First-principles data

Co6Al5CdSi3 [P31m] (far pair) was studied in BLYP (remark: doubtful: it includes the strain energy of another functional's geometry), where its pair interaction energy (negative = attractive) equals -0.009 eV.

Within PBEsol, LuHOS [P2₁/m, monoclinic] is found to have a cell volume per atom of 14.2 Å³/atom.

As substituting for Se in Cu2HgSnSeTe3 [Cm] (1 in 4) was studied in HSE06, where its N(E) within ~0.4 eV of E_F equals 0.203 states/eV per atom.

Within HSE06, Pb₄SnS₅ (1 0 0) [I4/m, tetragonal] (9.3 Å thick film) (remark: doubtful: the cells may differ in a second way, such as a distortion that only some of them made, so their differences needn't come from the stated change) is found to have a theoretical min. direct gap of 1.614 eV.

A tin dopant on an aluminum site (Sn_Al) (site 1 of 3) in ordered In₀.₃₇₅Ga₀.₂₅Al₀.₃₇₅As [Cm, monoclinic] (on 1 of 9 sublattice sites) was studied in SCAN+rVV10, where its theoretical largest spacing between adjacent energy levels near the Fermi level equals 0.502 eV and its theoretical electronic gap between occupied and empty levels equals 0.000 eV.

Within r2SCAN+D3(BJ)+SOC, an indium dopant on an aluminum site (In_Al) in Zr₃AlC₂ MAX phase (on 1 of 6 sublattice sites) is found to have a substitution energy E_sub of -0.39 eV.

Sr₂Ir₂GaSi [P4mm, tetragonal] was studied in r2SCAN+SOC, where its N(E) within ~0.4 eV of E_F equals 0.459 states/eV per atom.

Within HSE12s, Mg₃BN₃ (1 1 0) [P4/mmm, tetragonal] (4.4 Å thick film) is found to have an IP of 4.83 eV.

Within MEAM (force field), MnFe₂Ni₃ (1 0 1) [P4/mmm, tetragonal] (4.8 Å thick film) is found to have an E_surf of 2.03 J m-2.

In substituting for Cd (next to 1 S, 1 Se and 2 Te) in Cd4SSe2Te [Pma2] (1 in 16) was studied in PBEsol, where its theoretical largest spacing between adjacent energy levels near the Fermi level equals 0.318 eV and its theoretical electronic gap between occupied and empty levels equals 0.000 eV.

Within r²SCAN, Nb₄Fe₂NiPtSn₄ [I4̄, tetragonal] is found to have a transverse acoustic velocity v_T in polycrystalline form of 2.875 km/s and a Θ_D (elastic) of 363.1 K.

Within TM, an aluminum dopant on a zinc site (Al_Zn) in ZrAgZn₂ [Fm3̄m, cubic] (on 1 of 16 sublattice sites) (remark: doubtful: it includes the strain energy of another functional's geometry) is found to have a substitution energy E_sub of 0.12 eV.

Within optB88-vdW, SrMg₂O₃ (1 0 0) [Immm, orthorhombic] (10.0 Å thick film) is found to have an IP of 4.32 eV.

KTlCdSnTe₄ (0 1 0) [I222, orthorhombic] (12.6 Å thick film) was studied in PBEsol, where its IP equals 5.48 eV.

Within PET-OMAD-S (machine-learned potential), a neutral lanthanum monovacancy (V_La) in La₂Ir₃PdSi₄ [P4̄m2, tetragonal] (30-atom supercell, elemental reference states) is found to have a formation energy of 4.03 eV.

SrMgAu [Pnma] was studied in LDA, where its N(E) within ~0.4 eV of E_F equals 0.537 states/eV per atom.

Neutral interstitial aluminum (Alᵢ) in In₂AlP₃ [C222, orthorhombic] (24-atom supercell, elemental reference states) was studied in optB88-vdW (remark: doubtful: it includes the strain energy of another functional's geometry), where its formation energy equals 3.73 eV.

Within rev-vdW-DF2, RbK₂LaI₆ [R3, rhombohedral] is found to have a theoretical largest spacing between adjacent energy levels near the Fermi level of 3.550 eV and a theoretical electronic gap between occupied and empty levels of 3.550 eV.

Within HSE06, ordered In₀.₇₅Ga₀.₂₅As₀.₂₅Sb₀.₇₅ (112̄0) [R3m, rhombohedral] (4.5 Å thick film) is found to have an IP of 5.26 eV.

Within HSE12s, a (0001)-oriented film of TiGe₂ (t ≈ 11 Å, outermost Ti atoms replaced with Hf) is found to have a vacuum work function of 3.74 eV.

Within HSE06, the (11-20) surface of NaHgF3 [R3c] (8.8 Å film) is found to have an E_surf of 0.27 J m-2.

The (001) surface of Ga4SiO8 [C2/m] (7.5 Å film) was studied in BEEF-vdW, where its CBM depth below vacuum equals 5.78 eV.

Within HSE03, monoclinic InNbO₄ (0 1 0) (5.8 Å thick film) is found to have a CBM depth below vacuum of 3.63 eV.

Within BEEF-vdW, a platinum dopant on an iron site (Pt_Fe) in FeGa₅ [I4/mcm, tetragonal] (on 1 of 8 sublattice sites) (remark: doubtful: it includes the strain energy of another functional's geometry) is found to have a substitution energy E_sub of -1.18 eV.

Neutral tantalum on the vanadium site (Ta_V) in Ta₂V₃Mo [R3̄m, rhombohedral] (24-atom supercell, elemental reference states) was studied in MACE-MPA-0 (machine-learned potential), where its formation energy equals 0.65 eV.

Co₃Si [Pmmn, orthorhombic] was studied in PBEsol+SOC, where its N(E) within ~0.2 eV of E_F equals 1.119 states/eV per atom, its maximum local spin moment equals 1.075 μ_B and its maximum absolute site-resolved orbital moment m_orb equals 0.043 μ_B.

A (100)-oriented film of La₃Ir (t ≈ 11 Å, outermost La atoms replaced with Y) was studied in HSE12s, where its theoretical energy gap equals 0.00 eV.

A neutral nitrogen interstitial (Nᵢ) in ordered Ba₀.₂₅Ca₀.₇₅Pd₂ [P3m1, trigonal] (36-site supercell) was studied in r²SCAN, where its N(E) within ~0.4 eV of E_F equals 0.389 states/eV per atom.

Within HLE17, a barium dopant on a lanthanum site (Ba_La) in LaTaO₄ [Cmc2₁, orthorhombic] (on 1 of 4 sublattice sites) is found to have a total spin magnetic moment of the cell of 1 μ_B and a maximum local spin moment of 0.523 μ_B.

Within mBEEF, the (100) surface of Mg2Si [P4/nmm] (4.1 Å film) is found to have an IP of 3.18 eV.

Sn substituting for Mg in Mg2Pt9Ag [P4/mmm] (1 in 8) was studied in PBEsol, where its N(E) within ~0.4 eV of E_F equals 0.758 states/eV per atom.

Within HSE12s, ZrAuGe2 [P4/nmm] is found to have a N(E) within ~0.4 eV of E_F of 0.363 states/eV per atom.